DFT results

Ti$_{6}$CN$_{5}$ (Cmmm) by LDA (remark: doubtful: it includes the strain energy of another functional's geometry) => heat of formation -2.19 eV per atom
Nb$_{2}$W$_{2}$Se$_{7}$Te (Cm) by PBE+D3(BJ) => heat of formation -0.64 eV per atom
HgZnSe$_{2}$ (P3m1) by PBE+D3(BJ) (remark: doubtful: it includes the strain energy of another functional's geometry) => heat of formation -0.39 eV per atom
Hf$_{2}$VS$_{6}$ (C2/m), sheet, number of layers: 1 by PBE+D3(BJ) => heat of formation -1.30 eV per atom
In$_{3}$PSbAs (Pmm2) by PBEsol => heat of formation -0.14 eV per atom
In8Sb7As (Fmm2) by PBEsol+D3 => heat of formation -0.09 eV per atom
TaPbS$_{2}$ (P6$_{3}$/mmc) by PBE (remark: doubtful: it includes the strain energy of another functional's geometry) => heat of formation -0.90 eV per atom
ZnCdGeSiO$_{6}$ (R3) by r2SCAN => heat of formation -2.00 eV per atom
lithium tetrathiophosphate (I$\bar{4}$2m) by PBE+D3(BJ) (remark: doubtful: it includes the strain energy of another functional's geometry) => heat of formation -1.03 eV per atom
SrMg (Pm$\bar{3}$m) by PBE => heat of formation -0.06 eV per atom
In$_{5}$AlAs$_{2}$Sb$_{4}$ (Pm) by PBE+D3 => heat of formation -0.17 eV per atom
CuPt-ordered GaAlAs$_{2}$ by PBE (remark: doubtful: it includes the strain energy of another functional's geometry) => heat of formation -0.41 eV per atom